r2SCAN predicts that trigonal InNb6O5(BO3)2 (No. 164) has a shear modulus of 31 GPa and a modulus of elasticity of 81 GPa. r²SCAN+U gives tetragonal LiCrSiO4 (No. 91) a shear modulus of 120 GPa and a modulus of elasticity of 295 GPa. r2SCAN predicts that tetragonal BaNbCN (No. 129) has a shear modulus of 41 GPa and a modulus of elasticity of 106 GPa. r2SCAN gives triclinic Lu6Y5AgO18 (No. 2) a shear modulus of 59 GPa and a modulus of elasticity of 155 GPa.